Computed values

Crystal, System, Method, Enthalpy of mixing from the two-dimensional end members YCBr and YCI of the same structure type [meV per atom]
Y₂C₂IBr, 2D slab, PBE, 0.270